{"formula": "Sn₄C₃Ge", "sg": "P3m1, No. 156", "xc": "DFT (r2SCAN)", "electronic DOS in a window of about ±0.2 eV centered on the Fermi energy [states/eV per atom]": 0.218}
{"formula": "CdZnSn2O6", "sg": "R3", "case": "-1.5% uniaxial strain along [11-20], other dimensions held", "xc": "HSE06@PBE", "computed bandgap [eV]": 3.05}
{"formula": "Ti₂SiPb", "sg": "P6̄m2, No. 187", "xc": "DFT (r2SCAN)", "electronic DOS in a window of about ±0.2 eV centered on the Fermi energy [states/eV per atom]": 0.515, "average band velocity magnitude at E_F [10⁵ m/s]": 3.169}
{"formula": "In₂GeSiO₇", "sg": "Cm, No. 8", "case": "+0.8% equibiaxial strain in (001)", "xc": "DFT-PBEsol", "maximum distance from O to its first-shell neighbors [angstrom]": 1.760, "lattice strain Δd/d_0 of the (001) planes [%]": -0.831}
{"formula": "Fe3Ir4Ni2Si3", "sg": "P-3m1", "xc": "DFT (LDA)", "remark": "doubtful: it includes the strain energy of another functional's geometry", "formation enthalpy [eV per atom]": -0.29}
{"formula": "In4GaN5", "sg": "R-3m", "xc": "MACE-MPA-0 (machine-learned potential)", "formation enthalpy [eV per atom]": 0.22}
{"formula": "MnFeCoNi", "sg": "Pmm2, No. 25", "case": "-1.6% equibiaxial strain in (001)", "xc": "PET-OMat-S (machine-learned potential)", "strain energy E_s [meV per atom]": 6.439, "⟨σ_∥⟩ (tension positive) [GPa]": -6.350}
{"formula": "ordered InBr₀.₅I₀.₅", "sg": "Cm, No. 8", "case": "-2% equibiaxial strain in (001)", "xc": "DFT (LDA)", "mean atomic volume [Å³ per atom]": 30.4}